DFT results

Compound & Space group & Case & Method & S nearest-neighbour distance at the dislocation core [Å] & q_Löwdin(S) at the dislocation core [e] & Distance of the lowest-energy site from the dislocation core centre [Å] & ΔV/V (Voronoi) of its most favorable site in the clean core [%] \\
\hline
elemental silver & Fm$\bar{3}$m, No. 225 & sulfur replacing silver at the pure edge (1/2)⟨110⟩ dislocation, b = 1/2⟨110⟩, line direction ⟨112⟩, slip plane (111), defect spacing of 9.9 Å along the line & PBEsol & 2.65 & -0.74 & 4.1 & -1.9 \\